Computed values

Calculations on TlIn4Cl2Br3 (C2/m, no. 12) with DFT (r2SCAN) (remark: doubtful: the cell and its end members may not have kept one structure) yield a Tl5Cl2Br3–In5Cl2Br3 mixing energy (C2/m endmembers as reference) of -0.276 meV atom⁻¹.